Within B3LYP-D4/C-PCM with no outer waters, the aqueous species Al(OH)(H₂O)₅²⁺ (singlet state, octahedral geometry) is found to have a bond length from Al to hydroxide of 1.768 Å, a shortest bond length from Al to water of 1.934 Å and a longest bond length from Al to water of 1.957 Å.